Crystal & Space group & Method & Average ħω_LO [meV] \\
\hline
TiFeRhAl & F-43m & r²SCAN & 42 \\
AgCuIn$_2$Te$_4$ & I$\bar{4}$, no. 82 & r2SCAN+rVV10 and r2SCAN & 20 \\